When TaO(OH)2–OTaO(OH)2 + H3O⁺(aq) (Ta–O acid hydrolysis, Ta2O5 cluster model) (reactants plus 4 explicit H2O, etchant conc. 1 M, hydrolysis route) is calculated with B3LYP-D4/C-PCM (remark: this method missed its lab check; the metal has fewer neighbors than in many solids, so may react far more easily than its film; the metal may hold too few waters; ωB97M-V's barriers on metals are below measured ones; forms with a further bridge, which can be much lower, were left out), the Gibbs energy rise at 25 °C (between the two points that set ωB97M-V's barrier) is 58.0 kJ/mol. When Si-Ge bond oxidation in an aqueous medium with HO2⁻ as the oxidant (SiGe represented by a Si(GeH3)(OH)2-GeH3 cluster) (multistep oxidation pathway, [etchant] = 1 M, without additional explicit water) is calculated with B3LYP-D4/C-PCM (remark: this method missed its lab check; with so few waters the barrier may be far off; ωB97M-V's barriers for Ge and SiGe are far above those from measured etch rates), the Gibbs energy rise at 25 °C (between the two points that set ωB97M-V's barrier) is 41.0 kJ/mol. We ran B3LYP-D4/C-PCM on the aqueous cleavage of the Si-H bond of Si-H at a corner of a ten-atom cage cut from silicon and capped with H, as on a (111) face (a cluster model of silicon) by OH⁻ with N(CH3)4⁺ (3 further explicit waters, etchant at 1 mol/L, its parts already together, associative path) (remark: this method missed its lab check) and found that its Gibbs energy rise at 25 °C (between the two points that set ωB97M-V's barrier) is 98.8 kJ/mol. We ran B3LYP-D4/C-PCM on the aqueous cleavage of the Ti-N bond of Ti(NH2)3-NHTi(NH2)3 (a cluster model of a nitrogen-rich nitride of Ti) by water (extra explicit H2O: 3, medium: pure water, reaction: hydrolysis) (remark: this method missed its lab check; the metal has fewer neighbors than in many solids, so may react far more easily than its film; the metal may hold too few waters; ωB97M-V's barriers on metals are below measured ones; forms with a further bridge, which can be much lower, were left out) and found that its Gibbs energy rise at 25 °C (between the two points that set ωB97M-V's barrier) is 15.2 kJ/mol. When Si–N bond scission by aqueous HF/H3PO4 in the SiN_x model cluster Si(NHSiH3)(NH2)2-NH2 (3 additional explicit water molecules, 1 M preassociated etchant, associative pathway) is calculated with B3LYP-D4/C-PCM (remark: this method missed its lab check; ωB97M-V's Si-N barriers are far below those from measured etch rates), the Gibbs energy rise at 25 °C (between the two points that set ωB97M-V's barrier) is 83.2 kJ/mol.